DFT results

When PbMoO4 (scheelite type, I41/a) is measured, the bulk modulus is 64 GPa (298 K, K' fixed at 4). r²SCAN gives PbMoO4 (lead molybdate) (#141) a bulk modulus K of 70 GPa.